Simulation summary

[r²SCAN] NbCrGaC (space group P63mc), Si_C center, 1 of 8 replaced: density of states within about 0.4 eV of the Fermi level = 0.590 states/eV per atom
[HSE] ordered Ta0.5Nb0.5W2 (space group P-3m1), Ti_Ta center, 1 of 6 replaced: density of states within about 0.4 eV of the Fermi level = 0.463 states/eV per atom
[r²SCAN] TaNbRu (space group Fmm2) (remark: doubtful: the average over energy may be far from the value at the Fermi level itself, and can even change the other way): density of states within about 0.4 eV of the Fermi level = 0.827 states/eV per atom
[r²SCAN] BaPd2Cu3 (space group P6/mmm): density of states within about 0.4 eV of the Fermi level = 0.282 states/eV per atom